Simulation summary

La2I3Br3 in P3, #143, O_{i}^{0} defect, 24-site supercell, all Δμ = 0 relative to the elemental phases by PBE (remark: doubtful: it includes the strain energy of another functional's geometry) → defect formation energy -0.37 eV
B1 InN, B_{i}^{0} defect, In-rich case, periodic cell with 32 atoms by PBE+D3(BJ) (remark: doubtful: it includes the strain energy of another functional's geometry) → defect formation energy 3.17 eV
Be4TeSe3 in P-43m, #215, Se_{i}^{0} defect, 32-site supercell, all Δμ = 0 relative to the elemental phases by PBEsol → defect formation energy 2.62 eV
zinc blende ZrC, Zr_{i}^{0} defect, C-rich case, periodic cell with 32 atoms by SevenNet-l3i5 (machine-learned potential) → defect formation energy 3.44 eV
WCr2P3 in P-6m2, neutral W-on-Cr antisite, 24-atom cell, from the pure elements by PBE → defect formation energy 0.27 eV
Mg2Ga3AlO8 in Imm2, #44, V_{Ga}^{0} defect (4-fold site), 28-site supercell, all Δμ = 0 relative to the elemental phases by PW91 (remark: doubtful: it includes the strain energy of another functional's geometry) → defect formation energy 9.66 eV
cubic TaC, O_{i}^{0} defect, Ta-rich case, periodic cell with 32 atoms by PBEsol (remark: doubtful) → defect formation energy 2.25 eV
In3GaAl2P6 in P-4m2, #115, V_{P}^{0} defect (site 3 of 3), 24-site supercell, all Δμ = 0 relative to the elemental phases by MACE-MPA-0 (machine-learned potential) → defect formation energy 2.41 eV
α-cristobalite-like CO2 in P41212, neutral C vacancy, 24-atom cell, O-rich by PBEsol → defect formation energy 5.12 eV
WIrO6 in P4/mmm, #123, W_{Ir}^{0} defect, 32-site supercell, all Δμ = 0 relative to the elemental phases by LDA (remark: doubtful: it includes the strain energy of another functional's geometry) → defect formation energy -6.64 eV
Si7C in P-43m, #215, V_{Si}^{0} defect (next to 4 Si), Si-rich case, periodic cell with 32 atoms by PET-OMat-S (machine-learned potential) → defect formation energy 2.04 eV
MgCdZnTe3 in P3m1, #156, Zn_{Mg}^{0} defect (site 2 of 2), 48-site supercell, all Δμ = 0 relative to the elemental phases by PET-OMAD-S (machine-learned potential) → defect formation energy 0.90 eV
Al5PAs4 in I-4, #82, V_{Al}^{0} defect (next to 4 As), 30-site supercell, all Δμ = 0 relative to the elemental phases by PBE (remark: doubtful: it includes the strain energy of another functional's geometry) → defect formation energy 4.04 eV
In2Al3As4Sb in R3m, #160, V_{As}^{0} defect (site 3 of 4), 30-site supercell, all Δμ = 0 relative to the elemental phases by PBE (remark: doubtful: it includes the strain energy of another functional's geometry) → defect formation energy 2.18 eV
MgCd2S2Se in Cm, #8, V_{Mg}^{0} defect, -2.4% biaxial strain in the (11-20) plane of the ordered structure, 24-atom supercell, referenced to the pure elements by PET-OMat-S (machine-learned potential) → defect formation energy 5.14 eV
MgCdAl4O8 in F-43m, #216, V_{O}^{0} defect (next to 3 Al and 1 Mg), 28-site supercell, all Δμ = 0 relative to the elemental phases by PBE → defect formation energy 6.60 eV
PdSeS in Pca21, neutral S-on-Se antisite, 24-atom cell, from the pure elements by rev-vdW-DF2 → defect formation energy -0.18 eV
CdO in Fm-3m, #225, V_{O}^{0} defect, Cd-rich case, periodic cell with 32 atoms by PET-OMat-S (machine-learned potential) → defect formation energy 0.76 eV
WMoS4 in P-3m1, #164, Mo_{W}^{0} defect, 48-site supercell, all Δμ = 0 relative to the elemental phases by LDA (remark: doubtful: it includes the strain energy of another functional's geometry) → defect formation energy -0.23 eV
Bi2O2Se in I4/mmm, #139, V_{Se}^{0} defect, 25-site supercell, all Δμ = 0 relative to the elemental phases by PBEsol (remark: doubtful: it includes the strain energy of another functional's geometry) → defect formation energy 2.89 eV
TiNi2Al in Fm-3m, neutral Al vacancy, 32-atom cell, from the pure elements by PBE → defect formation energy 3.23 eV
SnSi4 in Cm, #8, V_{Si}^{0} defect (site 5 of 8), Si-rich case, periodic cell with 30 atoms by PBE (remark: doubtful: it includes the strain energy of another functional's geometry) → defect formation energy 2.85 eV
β-Si3N4, N_{i}^{0} defect, Si-rich case, periodic cell with 28 atoms by PBE+D3 (remark: doubtful: it includes the strain energy of another functional's geometry) → defect formation energy 7.23 eV
C54 TiSi2, Si_{Ti}^{0} defect, -3% biaxial (010) strain, 36-atom supercell, Si-rich conditions by r2SCAN (remark: doubtful: it includes the strain energy of another functional's geometry) → defect formation energy 3.16 eV